GaBNP [C2/m], sheet, 5 layers / r2SCAN+D3(BJ)-ATM / energy of cleavage: 0.4 J m⁻²
SnPtSSe3 [Cm], sheet, 1 layer / HSE06+D3 / energy of cleavage: 0.3 J m⁻²
Cu2Bi2O2SSe [P4mm], two-dimensional (2D) nanosheet, 2-layer / r2SCAN+D3(BJ) / energy of cleavage: 2.6 J m⁻²
Nb2TiSe6 [C2/m], two-dimensional (2D) nanosheet, 2-layer / rVV10 / energy of cleavage: 0.5 J m⁻²
CaMnCl6 [C2], two-dimensional (2D) nanosheet, 2-layer / r2SCAN+rVV10 / energy of cleavage: 0.2 J m⁻²
In2SiS3 [P-1], sheet, 1 layer / rVV10 / energy of cleavage: 0.4 J m⁻²
Sc2S2BrI [Pmm2], sheet, 1 layer / r2SCAN+D3(BJ) / energy of cleavage: 0.2 J m⁻²
CoBr2 [P-3m1], two-dimensional (2D) nanosheet, 4-layer / r2SCAN+rVV10 / energy of cleavage: 0.2 J m⁻²